## rutile GeO₂ (P4₂/mnm), Cd_Ge defect
DD-RSH-CAM results
full width at half maximum of the emission band at room temperature for electron capture at charge -1: 0.63 eV

## transition state in the aqueous cleavage of the Si-C bond of Si(OSiH3)2(OH)-CH3 (a cluster model of a low-k organosilicate) by F⁻ with NH4⁺, 3 further explicit waters, etchant at 1 mol/L, its parts already together, direct path with no adduct; at this point: Si-F forms, Si-C breaks and H transfer
B3LYP-D4/C-PCM results
Si–C(leaving group) distance: 2.229 Å
absolute value of the imaginary frequency: 1393 cm^-1
silicon–fluorine separation along the forming bond: 1.766 Å
bond angle between the attacking and departing groups: 177 deg

## Rh (Fm3̄m), brittle cleavage along a (111) sheet of Cr solutes occupying Rh lattice sites, Cr coverage 4.0 atoms nm⁻² or 1 per 4 primitive 1×1 cells, no net cell charge, cleavage through a 2.19 Å interlayer gap
RPBE on rescaled r2SCAN geometries results
remark: not checked against measurements
energy per unit cross-sectional area to cleave into two relaxed surfaces: 3.81 J/m²

## amorphous mixed oxide of indium, gallium and zinc in the atomic proportions 5:1:3, Zn atom (bonded to 4 O at 1.92 to 2.04 Å) (the 2nd highest in coupling of 3 such), defect-free, melt-quenched sample 5
LAK on r2SCAN geometries results
remark: such values missed their lab check; a learned potential made the glass
⁶⁷Zn NMR quadrupolar coupling parameter C_Q: 19.0 MHz

## GeH4 adsorbed on Si0.5Ge0.5(100), with OH on each dimer's Si and H on its Ge, on alternate sides of the row, coverage 0.82 per nm², intact
HSE06-D3//r2SCAN+rVV10 results
remark: not checked against measurements; one random arrangement of the alloy
adsorption energy (negative if bound): -0.36 eV

## cleavage of the Si–Si bond in the Si cluster model SiF₃-SiH₂F by aqueous F⁻, 3 extra explicit H2O, [etchant] = 1 M, associative pathway
DLPNO-CCSD(T)/CBS//B3LYP-D4 plus ωB97M-V/SMD solvation results
remark: this method missed its lab check
ΔG for forming the first intermediate, an adduct, from the separate reactants at 25 °C: -27.2 kJ mol⁻¹
G(TS2) − ΣG(isolated reactants) for the Si–O bond-forming step at 25 °C: -13.1 kJ mol⁻¹
Gibbs free energy change from the separated reactants to the second intermediate, an adduct, at 25 °C: -15.0 kJ mol⁻¹
Gibbs free energy of intermediate 3 (bond cleaved, new group on the central atom) relative to the separated reactants at 25 °C: 24.2 kJ mol⁻¹
ΔG(isolated reactants → TS4 with 2 H transfers) at 25 °C: 35.3 kJ mol⁻¹
G_rel of the product complex (25 °C, reference: infinitely separated reactants): -153.8 kJ mol⁻¹

## polar orthorhombic (Pca21) ZrO2 with Mg on 3.12% of the cation sites and W on 3.12% of the cation sites, stress-free, one quasi-random Zr30MgWO64 cell, uniform polarization reversal with the polar and spacer layers swapping roles
r2SCAN+rVV10 results
mean anion displacement between the two polarization states, relative to the cations: 0.561 Å
anion effective charge Z_eff averaged over its displacement: -1.98 e

## HfSSe (Se-Hf-S from the bottom) on HfS₂ bilayer sliding from AbC AbC to AbC BcA stacking, stacking notation starts at the bottom, capitals mark anions, common in-plane lattice imposed on the layers
r2SCAN+rVV10 results
remark: not checked against measurements
interlayer binding energy in AbC AbC stacking: 17.38 meV Å⁻²
energy barrier for sliding out of AbC AbC stacking: 24.89 meV per unit cell
area-normalized sliding barrier from AbC AbC stacking: 2.150 meV Å⁻²
barrier to interlayer sliding from the AbC BcA stacking order: 4.67 meV per unit cell
theoretical interlayer shear strength, sliding out of AbC AbC stacking: 427 MPa